First-principles data

At the GFN1-xTB (tight binding) level, WMoS4 [Cm] shows a direction-averaged hole mass mh (harmonic mean) of 0.757 m₀.
At the PBEsol level, CdGeO3 [R-3c] (+2% biaxial strain in the (0001) plane) shows a direction-averaged hole mass mh (harmonic mean) of 2.059 m₀, a strain-induced change in total energy of 10.54 meV per atom and a mean biaxial stress (tension positive) of 8.180 GPa.
At the PBE level, ScAlN2 [P4/mmm] ((100) biaxial strain, ε = +1.5%) shows a direction-averaged hole mass mh (harmonic mean) of 0.284 m₀, a strain-induced change in total energy of 6.878 meV per atom and a mean biaxial stress (tension positive) of 7.266 GPa.
When SiC (P63mc) is measured, the hole mass is 1 m_e (4H, 300 K). According to LDA, 4H-SiC [P6_3mc] has a direction-averaged hole mass mh (harmonic mean) of 0.620 m₀.
At the PBE level, La2LuAlO6 [R-3] shows a direction-averaged hole mass mh (harmonic mean) of 1.496 m₀.
At the r²SCAN+rVV10 level, Sn2GeSiO8 [P2] (remark: doubtful) shows a direction-averaged hole mass mh (harmonic mean) of 2.156 m₀.
At the r2SCAN level, SiO2 [Fddd] shows a direction-averaged hole mass mh (harmonic mean) of 2.416 m₀.
At the r2SCAN level, InGaAl2O6 [Cm] ([001]–[010] shear strain: +2.25%) (remark: doubtful) shows a direction-averaged hole mass mh (harmonic mean) of 3.242 m₀.